Computed values

Compound & Space group & System & Functional & Remark & Result \\
\hline
ordered VTa0.5Nb0.5O4 & C222 & - & DFT (PBE) & - & longest distance from O to its first shell of neighbours 2.080 Å \\
ZnCo2Te4 & Fd-3m & - & DFT (PBE) & - & density 6.992 g/cm³; mean distance to the nearest neighbour 2.592 Å; lattice constant a 10.96 Å; mean distance from the Co site to its 6 nearest neighbours 2.578 Å \\
AgIn & P-6m2 & - & DFT (PBE) & - & lowest optical phonon at the zone centre (negative if imaginary) 66.49 cm⁻¹ \\
Ga2Al2PN3 & Amm2 & Ama2 order & MACE-MPA-0 (machine-learned potential) & - & shear modulus (Hill average) 62.97 GPa; Young's modulus (Hill average) 160.8 GPa; highest zone-centre vibration of the computed cell 618.0 cm⁻¹; energy relative to the Fmm2 order 34.85 meV/atom \\
ordered W0.5Mo0.5S1.75Se0.25 & P3m1 & -1.5% biaxial strain in the (0001) plane & PBE+D3(BJ) & - & strain normal to the (0001) plane 0.524 % \\
ordered Cd0.5Hg0.5Se0.5Te0.5 & Pmm2 & -3% biaxial strain in the (001) plane, other dimensions held & PBEsol+SOC & - & energy relative to the unstrained cell 19.61 meV/atom; mean in-plane stress, positive in tension -3.448 GPa \\
Co2NiSi6 & Fmmm & - & DFT (PBEsol) & - & density of states within about 0.4 eV of the Fermi level 0.274 states/eV per atom \\
ordered InP0.5As0.5 & P-4m2 & +2% biaxial strain in the (100) plane, other dimensions held & GFN1-xTB (tight binding) & - & energy relative to the unstrained cell 8.786 meV/atom; mean in-plane stress, positive in tension 2.470 GPa \\
Mn2FePt & P4/mmm & - & SevenNet-0 (machine-learned potential) & - & volume 13.0 Å³/atom \\
MnSe & I-4m2 & +2% biaxial strain in the (110) plane, other dimensions held & DFT-LDA & - & mean distance to the nearest neighbour 2.440 Å; shortest distance from Se to its first shell of neighbours 2.440 Å; longest distance from Se to its first shell of neighbours 2.440 Å \\
CaPbZr2O6 & Amm2 & - & DFT (PBEsol) & - & formation energy -2.94 eV/atom \\
FeCo2Ni & P4/mmm & - & EAM (force field) & without LO-TO splitting & highest zone-center phonon 310 cm-1 \\